Simulation summary

With ωB97M-V/SMD//B3LYP-D4, we obtain for the aqueous cleavage of the Si-N bond of Si(OSiH3)(NH2)2-NHSiH3 (a cluster model of silicon oxynitride) by H2PO4⁻ (3 further explicit waters, etchant at 1 mol/L, associative path) (remark: this method missed its lab check; ωB97M-V's Si-N barriers are far below those from measured etch rates) an in vacuo electronic energy contribution to the free energy of activation at 25 °C of -52.6 kJ/mol, a continuum solvation contribution to the Gibbs energy of activation at 25 °C of 18.2 kJ/mol, a zero-point energy contribution to the Gibbs free energy of activation at 25 °C of 11.8 kJ/mol, a ΔH‡_thermal (25 °C, excl. ZPE) of -0.8 kJ/mol and an activation entropy term −TΔS‡ at 25 °C of 56.3 kJ/mol.
Calculations on the reaction of Si(NHSiH3)2(OH)-NHSiH3 (cluster model of silicon nitride) with H2O2 in water that cleaves the Si-N bond of the cluster while leaving the O-O bond of H2O2 intact (3 additional explicit H₂O, etchant at 1 mol L⁻¹, associative reaction path) with ωB97M-V/SMD//B3LYP-D4 (remark: this method missed its lab check; ωB97M-V's Si-N barriers are far below those from measured etch rates) yield an in vacuo electronic energy contribution to the free energy of activation at 25 °C of -31.4 kJ/mol, a continuum solvation contribution to the Gibbs energy of activation at 25 °C of 56.5 kJ/mol, a zero-point energy contribution to the Gibbs free energy of activation at 25 °C of 11.0 kJ/mol, a ΔH‡_thermal (25 °C, excl. ZPE) of -4.2 kJ/mol and an activation entropy term −TΔS‡ at 25 °C of 63.2 kJ/mol.